Al₅Cu₇Hf (Imm2, orthorhombic)
functional: r2SCAN meta-GGA
states at the Fermi level: 0.26 per eV per atom

V4SnGeC2 (P-6m2)
functional: r2SCAN meta-GGA
states at the Fermi level: 0.59 per eV per atom

Cu₂Y₃Zn (P3̄m1, trigonal)
functional: r2SCAN meta-GGA
states at the Fermi level: 0.59 per eV per atom

AgPd3Te6 (R3)
functional: r2SCAN+rVV10
states at the Fermi level: 0.49 per eV per atom

Y6In2BO (Fm-3m)
functional: r2SCAN meta-GGA
states at the Fermi level: 0.34 per eV per atom

Ag₃In₂Sc₄ (C2/m, monoclinic)
functional: r2SCAN meta-GGA
states at the Fermi level: 0.57 per eV per atom

As₂Pd₁₃ (P1̄, triclinic)
functional: r2SCAN meta-GGA
states at the Fermi level: 0.59 per eV per atom

Ca₂Ge₂In (P4/mbm, tetragonal)
functional: r2SCAN meta-GGA
states at the Fermi level: 0.39 per eV per atom

Al₁₂PdSc₃ (P4/mmm, tetragonal)
functional: r2SCAN meta-GGA
states at the Fermi level: 0.28 per eV per atom

NiP₃V₂ (C2/m, monoclinic)
functional: r2SCAN meta-GGA
states at the Fermi level: 0.42 per eV per atom

As₃SbSe₂Y₆ (C2/m, monoclinic)
functional: r2SCAN+rVV10
states at the Fermi level: 0.29 per eV per atom

HfPd14Zn (P4/mmm)
functional: r2SCAN meta-GGA
states at the Fermi level: 0.88 per eV per atom

In₄Sr₃ (Immm, orthorhombic)
functional: r2SCAN meta-GGA
states at the Fermi level: 0.42 per eV per atom

Ir₂MgPa₂ (P4/mbm, tetragonal)
functional: r2SCAN meta-GGA
states at the Fermi level: 0.99 per eV per atom

HfMn₅Nb₄ (P4/mmm, tetragonal)
functional: r2SCAN meta-GGA
states at the Fermi level: 0.33 per eV per atom

Ga₄Ir₅Zn (P4/mmm, tetragonal)
functional: r2SCAN meta-GGA
states at the Fermi level: 0.15 per eV per atom

CaPtGaSn (C2/m)
functional: r2SCAN meta-GGA
states at the Fermi level: 0.29 per eV per atom

Mg₂SSn (R3̄m, rhombohedral)
functional: r2SCAN meta-GGA
states at the Fermi level: 0.12 per eV per atom

GeSiTa₂Y₂ (P4mm, tetragonal)
functional: r2SCAN meta-GGA
states at the Fermi level: 0.31 per eV per atom

Pd7InBi2Sb2 (C2/m)
functional: r2SCAN meta-GGA
states at the Fermi level: 0.39 per eV per atom

Fe₂MnPd₅ (Pbam, orthorhombic)
functional: r2SCAN meta-GGA
states at the Fermi level: 0.40 per eV per atom

AlMg₃Pd₁₂ (P4/mmm, tetragonal)
functional: r2SCAN meta-GGA
states at the Fermi level: 0.88 per eV per atom

Ca₈CuIr₂ (Cm, monoclinic)
functional: r2SCAN meta-GGA
states at the Fermi level: 0.45 per eV per atom

Co₅Th (P6/mmm, hexagonal)
functional: r2SCAN meta-GGA
states at the Fermi level: 0.92 per eV per atom